{"compound": "NbAu2", "space_group": "I4/mmm", "method": "DFT (PBEsol)", "remark": "doubtful: the cell is unstable against strain in DFT", "elastic constant C11 [GPa]": 188.7, "elastic constant C12 [GPa]": 229.8, "elastic constant C13 [GPa]": 172.9, "elastic constant C33 [GPa]": 283.3, "elastic constant C44 [GPa]": 98.71}
{"compound": "TaCu3Al2", "space_group": "P4/mmm", "method": "SevenNet-0 (machine-learned potential)", "remark": "doubtful: it relaxed to a cell whose proportions differ from the given one's by over 8%", "elastic constant C11 [GPa]": 135.1, "elastic constant C12 [GPa]": 138.2, "elastic constant C13 [GPa]": 115.8, "elastic constant C33 [GPa]": 117.7, "elastic constant C44 [GPa]": 36.92}
{"compound": "LaTaAs", "space_group": "P4/nmm", "method": "PET-MAD-S 1.6 (machine-learned potential)", "elastic constant C11 [GPa]": 113.9, "elastic constant C12 [GPa]": 113.9, "elastic constant C13 [GPa]": 33.94, "elastic constant C33 [GPa]": 92.17, "elastic constant C44 [GPa]": 36.89}
{"compound": "LiAlS2", "space_group": "R-3m", "method": "hybrid DFT (HSE06)", "remark": "doubtful: the cell is unstable against strain in DFT", "elastic constant C11 [GPa]": 118.1, "elastic constant C12 [GPa]": 32.51, "elastic constant C13 [GPa]": 19.75, "elastic constant C33 [GPa]": 196.2, "elastic constant C44 [GPa]": -16.09}